Simulation summary

compound, system, method, remark, result
a-InGaZnO (In:Ga:Zn = 1:3:2), "O atom (bonded to 1 In, 1 Ga and 1 Zn at 1.87 to 2.12 Å), defect-free quenched configuration #1", r2SCAN, such values missed their lab check; a learned potential made the glass, quadrupole coupling C_Q of ¹⁷O 4.33 MHz; field-gradient asymmetry η 0.59
a-InGaZnO (In:Ga:Zn = 10:1:1), "O atom (bonded to 2 In and 1 Ga; 2.56 Å from the defect) at an O vacancy holding one H (charge +1; as H on metal; the missing O was bonded to 3 In; nearest metals In at 2.0 Å, In at 2.3 Å, In at 2.4 Å, In at 3.1 Å and In at 3.6 Å)", LAK on r2SCAN geometries, such values missed their lab check; a learned potential made the glass, quadrupole coupling C_Q of ¹⁷O 3.44 MHz
a-InGaZnO (In:Ga:Zn = 1:1:4), "O atom (bonded to 1 In and 3 Zn; 3.15 Å from the defect) at an O vacancy holding one H (charge -1; as H on metal; the missing O was bonded to 4 Zn; nearest metals Zn at 1.9 Å, Zn at 2.1 Å, Zn at 2.1 Å, Zn at 2.8 Å and Zn at 3.0 Å)", HSE06 on r2SCAN geometries, "such values missed their lab check; a learned potential made the glass; it may ionize in a larger cell; metals trap two of the electrons, and in HSE06 such forms are almost never as stable as charge +1; the sign means little, as η is near 1", quadrupole coupling C_Q of ¹⁷O -3.77 MHz
low-density amorphous InGaZnO₄ (5.24 g/cm³), "O atom (bonded to 2 In and 2 Zn at 1.98 to 2.19 Å), defect-free quenched configuration #5", LAK on r2SCAN geometries, such values missed their lab check; a learned potential made the glass, quadrupole coupling C_Q of ¹⁷O 2.34 MHz
amorphous In-Ga-Zn oxide (In:Ga:Zn = 3:1:1), "O atom (bonded to 3 In; 2.71 Å from the defect) at interstitial H (charge -1; as H on metal; nearest metals In at 1.8 Å, In at 2.2 Å, Ga at 2.6 Å, In at 2.8 Å and In at 3.4 Å)", HSE06 on r2SCAN geometries, such values missed their lab check; a learned potential made the glass; usually not the lowest form at this charge; includes a lasting rearrangement of the glass, quadrupole coupling C_Q of ¹⁷O 3.87 MHz
a-InGaZnO (In:Ga:Zn = 2:3:1), "O atom (bonded to 1 In and 2 Ga; 3.88 Å from the defect) at interstitial H (charge -1; as H on metal; nearest metals In at 1.8 Å, In at 2.1 Å, Ga at 2.9 Å, In at 3.0 Å and Ga at 3.4 Å)", r2SCAN, such values missed their lab check; a learned potential made the glass; usually not the lowest form at this charge, quadrupole coupling C_Q of ¹⁷O 5.89 MHz; field-gradient asymmetry η 0.62
a-InGaO (In:Ga = 3:1), "O atom (bonded to 3 In at 2.05 to 2.10 Å), defect-free quenched configuration #2", r2SCAN with semicore states, such values missed their lab check; a learned potential made the glass, quadrupole coupling C_Q of ¹⁷O 5.40 MHz
a-InGaO (In:Ga = 2:1), "O atom (bonded to 2 In and 1 Ga; 2.52 Å from the defect) at interstitial H (charge -1; as H on metal; nearest metals Ga at 1.8 Å, In at 1.8 Å, In at 2.9 Å, Ga at 3.0 Å and Ga at 3.3 Å)", LAK on r2SCAN geometries, such values missed their lab check; a learned potential made the glass; usually not the lowest form at this charge, quadrupole coupling C_Q of ¹⁷O 4.49 MHz
a-InGaZnO (In:Ga:Zn = 5:1:6), "O atom (bonded to 2 In and 1 Ga; 3.18 Å from the defect) at an O vacancy holding one H (charge -1; as H on metal; the missing O was bonded to 1 In, 1 Ga and 1 Zn; nearest metals In at 1.7 Å, In at 2.0 Å, In at 2.3 Å, Zn at 2.3 Å and Zn at 3.7 Å)", LAK on r2SCAN geometries, "such values missed their lab check; a learned potential made the glass; the structure isn't a minimum in HSE06; metals trap two of the electrons, and in HSE06 such forms are almost never as stable as charge +1", quadrupole coupling C_Q of ¹⁷O 3.46 MHz
amorphous In-Ga-Zn oxide (In:Ga:Zn = 2:1:1), "O atom (bonded to 2 In and 1 Ga at 1.86 to 2.14 Å), defect-free, quenched sample 1", HSE06 on r2SCAN geometries, such values missed their lab check; a learned potential made the glass, quadrupole coupling C_Q of ¹⁷O 6.11 MHz
a-InGaZnO (In:Ga:Zn = 4:1:1), "O atom (bonded to 4 In; 2.63 Å from the defect) at interstitial H (charge +1; as a hydroxyl; nearest metals In at 2.4 Å, In at 2.8 Å, In at 2.8 Å, In at 2.9 Å and Ga at 3.0 Å)", HSE06 on r2SCAN geometries, such values missed their lab check; a learned potential made the glass, quadrupole coupling C_Q of ¹⁷O -1.79 MHz
amorphous In-Ga-Zn oxide (In:Ga:Zn = 1:1:2), "O atom (bonded to 2 Ga and 1 Zn; 3.36 Å from the defect) at interstitial H (charge -1; as H on metal; nearest metals Zn at 1.7 Å, Zn at 1.7 Å, Ga at 2.5 Å, Zn at 3.0 Å and Ga at 3.2 Å)", r2SCAN, such values missed their lab check; a learned potential made the glass; usually not the lowest form at this charge, quadrupole coupling C_Q of ¹⁷O -4.79 MHz; field-gradient asymmetry η 0.55
a-InGaZnO (In:Ga:Zn = 3:2:1), "O atom (bonded to 3 In and 1 Zn at 2.07 to 2.44 Å), defect-free quenched configuration #2", r2SCAN with semicore states, such values missed their lab check; a learned potential made the glass, quadrupole coupling C_Q of ¹⁷O 2.92 MHz
a-InZnO (In:Zn = 2:1), "O atom (bonded to 2 In and 1 Zn; 3.89 Å from the defect) at an O vacancy holding one H (charge +1; as H on metal; the missing O was bonded to 3 In; nearest metals In at 2.0 Å, In at 2.1 Å, In at 2.8 Å, In at 3.3 Å and In at 3.7 Å)", HSE06 on r2SCAN geometries, such values missed their lab check; a learned potential made the glass, quadrupole coupling C_Q of ¹⁷O -3.73 MHz
a-InGaZnO (In:Ga:Zn = 4:2:3), "O atom (bonded to 1 In, 1 Ga and 1 Zn at 1.81 to 2.09 Å), defect-free quenched configuration #3", HSE06 on r2SCAN geometries, "such values missed their lab check; a learned potential made the glass; the sign means little, as η is near 1", quadrupole coupling C_Q of ¹⁷O 5.25 MHz
amorphous In-Ga-Zn oxide (In:Ga:Zn = 2:1:3), "O atom (bonded to 3 In and 1 Ga; 3.67 Å from the defect) at an O vacancy holding one H (charge -1; as H on metal; the missing O was bonded to 1 In and 2 Zn; nearest metals Zn at 1.9 Å, Zn at 2.2 Å, In at 2.4 Å, In at 2.8 Å and Zn at 3.1 Å)", LAK on r2SCAN geometries, "such values missed their lab check; a learned potential made the glass; it may ionize in a larger cell; metals trap two of the electrons, and in HSE06 such forms are almost never as stable as charge +1", quadrupole coupling C_Q of ¹⁷O -2.70 MHz
a-InGaO (In:Ga = 1:5), "O atom (bonded to 3 Ga at 1.80 to 1.98 Å), defect-free quenched configuration #2", LAK on r2SCAN geometries, such values missed their lab check; a learned potential made the glass, quadrupole coupling C_Q of ¹⁷O 4.41 MHz
In₂O₃ with an amorphous structure, "O atom (bonded to 4 In; 3.39 Å from the defect) at interstitial H (charge -1; as H on metal; nearest metals In at 1.8 Å, In at 2.0 Å, In at 2.5 Å, In at 3.3 Å and In at 3.7 Å)", r2SCAN, such values missed their lab check; a learned potential made the glass; usually not the lowest form at this charge, quadrupole coupling C_Q of ¹⁷O 3.52 MHz; field-gradient asymmetry η 0.26
a-GaZnO (Ga:Zn = 5:1), "O atom (bonded to 3 Ga; 2.50 Å from the defect) at interstitial H (charge -1; as H on metal; nearest metals Ga at 1.5 Å, Ga at 1.8 Å, Ga at 3.0 Å, Ga at 3.1 Å and Ga at 3.2 Å)", HSE06 on r2SCAN geometries, "such values missed their lab check; a learned potential made the glass; usually not the lowest form at this charge; the sign means little, as η is near 1", quadrupole coupling C_Q of ¹⁷O 4.19 MHz
a-InZnO (In:Zn = 1:3), "O atom (bonded to 2 In and 2 Zn; 2.91 Å from the defect) at an O vacancy holding two H (charge 0; as two H on metals; the missing O was bonded to 2 In and 2 Zn; nearest metals Zn at 1.9 Å, Zn at 2.3 Å, In at 2.4 Å, In at 2.6 Å and Zn at 2.7 Å)", r2SCAN, such values missed their lab check; a learned potential made the glass; includes a lasting rearrangement of the glass, quadrupole coupling C_Q of ¹⁷O 1.63 MHz; field-gradient asymmetry η 0.48
a-InGaZnO (In:Ga:Zn = 1:2:1), "O atom (bonded to 3 Ga and 1 Zn; 3.13 Å from the defect) at an O vacancy (charge +2; the missing O was bonded to 2 Ga and 1 Zn; nearest metals Zn at 2.2 Å, Ga at 2.3 Å, Ga at 2.6 Å, Zn at 3.3 Å and Zn at 3.5 Å)", r2SCAN, such values missed their lab check; a learned potential made the glass, quadrupole coupling C_Q of ¹⁷O 5.04 MHz; field-gradient asymmetry η 0.28
a-InGaZnO (In:Ga:Zn = 2:2:1), "O atom (bonded to 3 Ga at 1.85 to 2.05 Å), defect-free quenched configuration #3", r2SCAN with semicore states, such values missed their lab check; a learned potential made the glass, quadrupole coupling C_Q of ¹⁷O 5.46 MHz
amorphous In-Zn oxide (In:Zn = 5:1), "O atom (bonded to 2 In and 2 Zn; 3.01 Å from the defect) at an O vacancy holding two H (charge 0; as two H on metals; the missing O was bonded to 4 In and 1 Zn; nearest metals Zn at 1.7 Å, In at 2.4 Å, In at 2.6 Å, In at 2.7 Å and In at 2.7 Å)", LAK on r2SCAN geometries, such values missed their lab check; a learned potential made the glass, quadrupole coupling C_Q of ¹⁷O -1.79 MHz
a-InGaZnO (In:Ga:Zn = 1:4:1), "O atom (bonded to 1 In and 2 Ga; 3.31 Å from the defect) at interstitial H (charge -1; as a hydroxyl; nearest metals Ga at 2.4 Å, Ga at 2.5 Å, Ga at 2.9 Å, In at 3.1 Å and Ga at 3.3 Å)", r2SCAN, "such values missed their lab check; a learned potential made the glass; metals trap two of the electrons, and in HSE06 such forms are almost never as stable as charge +1", quadrupole coupling C_Q of ¹⁷O 5.83 MHz; field-gradient asymmetry η 0.04
a-InGaZnO (In:Ga:Zn = 3:1:2), "O atom (bonded to 3 In and 1 Ga at 2.10 to 2.36 Å), defect-free quenched configuration #4", r2SCAN, such values missed their lab check; a learned potential made the glass, quadrupole coupling C_Q of ¹⁷O -3.33 MHz; field-gradient asymmetry η 0.50
Ga₂O₃ with an amorphous structure, "O atom (bonded to 3 Ga; 3.25 Å from the defect) at an O vacancy (charge 0; the missing O was bonded to 3 Ga; nearest metals Ga at 1.7 Å, Ga at 1.9 Å, Ga at 3.1 Å, Ga at 3.2 Å and Ga at 3.7 Å)", r2SCAN, such values missed their lab check; a learned potential made the glass; includes a lasting rearrangement of the glass, quadrupole coupling C_Q of ¹⁷O 4.79 MHz; field-gradient asymmetry η 0.06
a-InGaO (In:Ga = 1:2), "O atom (bonded to 2 In and 2 Ga; 2.89 Å from the defect) at an O vacancy (charge 0; the missing O was bonded to 2 In and 2 Ga; nearest metals Ga at 1.5 Å, In at 1.9 Å, In at 2.3 Å, Ga at 2.5 Å and Ga at 3.4 Å)", LAK on r2SCAN geometries, such values missed their lab check; a learned potential made the glass, quadrupole coupling C_Q of ¹⁷O 2.69 MHz
amorphous In-Zn oxide (In:Zn = 1:2), "O atom (bonded to 4 Zn; to 2 In and 3 Zn without the defect; 3.82 Å from the defect) at an O vacancy holding one H (charge +1; as H on metal; the missing O was bonded to 4 In; nearest metals In at 1.9 Å, In at 2.2 Å, In at 2.5 Å, Zn at 2.9 Å and In at 2.9 Å)", HSE06 on r2SCAN geometries, such values missed their lab check; a learned potential made the glass, quadrupole coupling C_Q of ¹⁷O 2.27 MHz
a-InGaZnO (In:Ga:Zn = 2:1:2), "O atom (bonded to 2 Ga and 1 Zn; 2.78 Å from the defect) at interstitial H (charge -1; as a hydroxyl; nearest metals Zn at 2.3 Å, Ga at 2.5 Å, Ga at 2.5 Å, Zn at 2.6 Å and Zn at 2.8 Å)", LAK on r2SCAN geometries, "such values missed their lab check; a learned potential made the glass; metals trap two of the electrons, and in HSE06 such forms are almost never as stable as charge +1", quadrupole coupling C_Q of ¹⁷O 4.94 MHz
a-InZnO (In:Zn = 1:5), "O atom (bonded to 4 Zn at 1.92 to 2.06 Å) (the higher in coupling of 2 such), defect-free quenched configuration #1", HSE06 on r2SCAN geometries, such values missed their lab check; a learned potential made the glass, quadrupole coupling C_Q of ¹⁷O 1.53 MHz